AlBiFe2O6 (space group R3, rhombohedral), uniaxial strain ε = -0.75% along [0001] by SCAN → harmonic mean of the directional hole effective masses 1.332 m0, maximum local spin moment 3.967 Bohr magnetons
Sn2Ge2SeTe3 (space group Cm, monoclinic), uniaxial strain ε = -0.75% along [001] by GLLB-SC → harmonic mean of the directional hole effective masses 0.265 m0
HfZrTi2O8 (space group Cmm2, orthorhombic), uniaxial strain ε = -0.5% along [100] by AM05 → harmonic mean of the directional hole effective masses 2.136 m0
Sn3GeO8 (space group P2, monoclinic) by mBJ (remark: doubtful) → harmonic mean of the directional hole effective masses 3.193 m0
Ba3ZrTi2O9 (space group Pmm2, orthorhombic), pressure: 16 GPa by RPBE (remark: doubtful) → harmonic mean of the directional hole effective masses 1.254 m0
KAuS5 (space group Ibam, orthorhombic), [010], [001] shear strain component = +2.4% by GGA-PBEsol (remark: doubtful: the differences between the cells may be largely numerical noise or rounding) → harmonic mean of the directional hole effective masses 1.674 m0
yttrium oxyselenide (Y2O2Se) (space group P-3m1, trigonal), uniaxial strain ε = +2% along [0001] by GGA-PBEsol → harmonic mean of the directional hole effective masses 0.580 m0, E(ε) − E(0) 3.451 meV atom⁻¹, stress along the uniaxial loading direction (positive for tension) 3.293 GPa
Cd7ZnSe8 (space group P3m1), +3.6% shear strain between [11-20] and [0001] by r2SCAN meta-GGA → harmonic mean of the directional hole effective masses 0.318 m0, E(ε) − E(0) 1.536 meV atom⁻¹, shear stress τ 0.482 GPa